Simulation summary

r2SCAN-D4/SMD//B3LYP-D4 gives the breaking of the Si-O bond in a cluster model of SiO₂, Si(OSiH₃)F₂-OSiH₃, on reaction with HF in the aqueous phase (no further explicit waters, etchant at 1 mol/L, associative path) (remark: this method missed its lab check; the change with temperature is unreliable) a log10 of the Eyring rate constant per bond (s⁻¹) at 80 °C and 1 M etchant of -2.9.
ωB97M-V/C-PCM//B3LYP-D4 gives the aqueous cleavage of the Si-Si bond of Si(OH)-Si at a corner of a ten-atom cage cut from silicon and capped with H, as on a (111) face (a cluster model of silicon) by water (3 additional explicit water molecules, pure water, associative mechanism) (remark: this method missed its lab check; the change with temperature is unreliable) a common logarithm of the transition-state theory (TST) rate per bond per second in pure water at 80 °C of -5.3 and a common logarithm of the transition-state theory (TST) rate per bond per second in pure water at 160 °C of -3.6.
PBE0-D3(BJ)/SMD//B3LYP-D4 predicts that the aqueous cleavage of the Si-O bond of Si(CH3)-O at a corner of the cage Si4O6, whose other corners bear H (a cluster model of a low-k organosilicate) by water (helped by H3PO4) (3 further explicit waters, etchant at 1 mol/L, direct path with no adduct) (remark: this method missed its lab check; the change with temperature is unreliable) has a log10 of the Eyring rate constant per bond (s⁻¹) at 80 °C and 1 M etchant of 0.3 and a log10 of the Eyring rate constant per bond (s⁻¹) at 160 °C and 1 M etchant of 0.7.
LC-ωPBE-D3(BJ)/SMD//B3LYP-D4 predicts that the cleavage of the Si–Si bond in the Si cluster model Si(OH)₃-SiH₃ by aqueous OH⁻ (4 extra explicit H2O, [etchant] = 1 M, associative pathway) (remark: this method missed its lab check; the change with temperature is unreliable) has a log10 of the Eyring rate constant per bond (s⁻¹) at 80 °C and 1 M etchant of 4.1.
r2SCAN-D4/SMD//B3LYP-D4 gives the cleavage of the SiHF-Si backbond by HF₂⁻ in water on an edge of the H-capped Si10 cage model of Si(100) (3 extra explicit H2O, [etchant] = 1 M, associative pathway) (remark: this method missed its lab check; the change with temperature is unreliable; B3LYP-D4 and ωB97M-V disagree, so the saddle may be misplaced) a log10 of the Eyring rate constant per bond (s⁻¹) at 80 °C and 1 M etchant of 2.3.
PBE0-D3(BJ)/SMD//B3LYP-D4 gives the aqueous cleavage of the B-N bond of B(OH)2-NHBH2 (a cluster model of boron nitride) by HF with H3O⁺ (3 extra explicit H2O, [preassociated etchant] = 1 M, associative mechanism) (remark: this method missed its lab check; the change with temperature is unreliable) a log10 k (Eyring, per bond, k in s⁻¹, 80 °C, 1 M preassociated etchant) of 2.1.
LC-ωPBE-D3(BJ)/SMD//B3LYP-D4 predicts that Si–H oxidation in Si(GeH₃)₂(SiH₃)–H (SiGe model cluster) by HO₂⁻(aq) (extra explicit H2O: 3, etchant: 1 mol/L, reaction type: multistep oxidation) (remark: this method missed its lab check; the change with temperature is unreliable) has a log10 of the Eyring rate constant per bond (s⁻¹) at 80 °C and 1 M etchant of -6.7.
ωB97M-V/C-PCM//B3LYP-D4 gives the aqueous cleavage of the Hf-O bond of HfF3-OSi(OH)3 (a cluster model of a silicate of Hf) by water (hydrolysis pathway, in pure water, 3 extra water molecules treated explicitly) (remark: this method missed its lab check; the change with temperature is unreliable; rough, as its top isn't a saddle; the metal has fewer neighbors than in many solids, so may react far more easily than its film; the metal may hold too few waters; ωB97M-V's barriers on metals are below measured ones; forms with a further bridge, which can be much lower, were left out) a common logarithm of the transition-state theory (TST) rate per bond per second in pure water at 80 °C of -1.6 and a common logarithm of the transition-state theory (TST) rate per bond per second in pure water at 160 °C of 1.2.
r2SCAN-D4/SMD//B3LYP-D4 gives the aqueous cleavage of the Si-As bond of SiH2(OH)-AsH2 (a cluster model of arsenic-doped silicon) by HF (3 further explicit waters, etchant at 1 mol/L, associative path) (remark: this method missed its lab check; the change with temperature is unreliable) a log10 of the Eyring rate constant per bond (s⁻¹) at 80 °C and 1 M etchant of 4.2.
PBE0-D3(BJ)/SMD//B3LYP-D4 gives the aqueous oxidation of the Si-H bond of Si(GeH3)2(SiH3)-H (a cluster model of SiGe) by H2O2 (3 further explicit waters, etchant at 1 mol/L, multistep oxidation) (remark: this method missed its lab check; the change with temperature is unreliable) a log10 of the Eyring rate constant per bond (s⁻¹) at 80 °C and 1 M etchant of -7.9.
ωB97M-V/C-PCM//B3LYP-D4 predicts that the Si-Ge oxidation reaction of Si(SiH₃)₂(OH)-GeH₃ (a molecular model of SiGe) with aqueous peroxyacetic acid (extra explicit H2O: 3, etchant: 1 mol/L, reaction type: multistep oxidation) (remark: this method missed its lab check; the change with temperature is unreliable; ωB97M-V's barriers for Ge and SiGe are far above those from measured etch rates) has a log10 of the Eyring rate constant per bond (s⁻¹) at 80 °C and 1 M etchant of -2.9.
PBE0-D3(BJ)/SMD//B3LYP-D4 predicts that the aqueous cleavage of the Si-N bond of Si(NH2)3-NHSiH3 (a cluster model of silicon nitride) by water (helped by H2SO4) (3 further explicit waters, etchant at 1 mol/L, its parts already together, associative path) (remark: this method missed its lab check; the change with temperature is unreliable; probably overstates the barrier, as another protonated group would leave first; another path, with a much lower barrier, may be taken instead; ωB97M-V's Si-N barriers are far below those from measured etch rates) has a log10 k (Eyring, per bond, k in s⁻¹, 80 °C, 1 M preassociated etchant) of 6.5 and a log10 k (Eyring, per bond, k in s⁻¹, 160 °C, 1 M preassociated etchant) of 7.7.
DLPNO-CCSD(T)/CBS//B3LYP-D4 plus ωB97M-V/SMD solvation predicts that Si–N bond cleavage by H2O in the hydrogen-rich nitride or polysilazane cluster model SiH₂(NH₂)-NHSiH₃ in aqueous solution (3 additional explicit water molecules, pure water, associative mechanism) (remark: this method missed its lab check; the change with temperature is unreliable; ωB97M-V's Si-N barriers are far below those from measured etch rates) has a common logarithm of the transition-state theory (TST) rate per bond per second in pure water at 80 °C of -1.8 and a common logarithm of the transition-state theory (TST) rate per bond per second in pure water at 160 °C of -0.7.
DLPNO-CCSD(T)/CBS//B3LYP-D4 plus ωB97M-V/SMD solvation gives the oxidation of the Si–Si bond in the silicon cluster model Si(SiH₃)₂(OH)-SiH₃ by HO₂⁻ in aqueous solution (extra explicit H2O: 3, etchant: 1 mol/L, reaction type: multistep oxidation) (remark: this method missed its lab check; the change with temperature is unreliable) a log10 of the Eyring rate constant per bond (s⁻¹) at 80 °C and 1 M etchant of 7.2.
ωB97M-V/C-PCM//B3LYP-D4 predicts that acid hydrolysis of the Ta–O bond in the Ta₂O₅ cluster model TaO(OH)₂-OTaO(OH)₂ by aqueous H₃O⁺ (microsolvated by 6 additional H2O, c(etchant) = 1 mol/L, bond hydrolysis) (remark: this method missed its lab check; the change with temperature is unreliable; the metal has fewer neighbors than in many solids, so may react far more easily than its film; the metal may hold too few waters; ωB97M-V's barriers on metals are below measured ones; forms with a further bridge, which can be much lower, were left out) has a log10 of the Eyring rate constant per bond (s⁻¹) at 80 °C and 1 M etchant of -6.7 and a log10 of the Eyring rate constant per bond (s⁻¹) at 160 °C and 1 M etchant of -3.3.
LC-ωPBE-D3(BJ)/SMD//B3LYP-D4 gives Si–H oxidation in Si(GeH₃)(OH)₂–H (SiGe model cluster) by HO₂⁻(aq) (extra explicit H2O: 3, etchant: 1 mol/L, reaction type: multistep oxidation) (remark: this method missed its lab check; the change with temperature is unreliable) a log10 of the Eyring rate constant per bond (s⁻¹) at 80 °C and 1 M etchant of 0.3.